Formula  Case  Method  Remark  Result
HF2⁻ attack on GeH3-H in water leading to Ge–H cleavage  3 further explicit waters, etchant at 1 mol/L, direct path with no adduct  PBE0-D3(BJ)/SMD//B3LYP-D4  this method missed its lab check; ωB97M-V's barriers for Ge and SiGe are far above those from measured etch rates  free energy of activation ΔG_act (25 °C, max. rise from reactants or any prior minimum) 124.8 kJ mol⁻¹; log10 of the pseudo-first-order Eyring rate constant per bond in s⁻¹ at 25 °C and 1 mol/L etchant -9.1
aqueous [Ba(C3H2O4)(H2O)6] complex  distorted dodecahedral, singlet, ligand bound by 2 carboxyl O; ligand, in any protonation state: malonate  B3LYP-D4/C-PCM with no outer waters  -  highest ν_harm 3852 cm⁻¹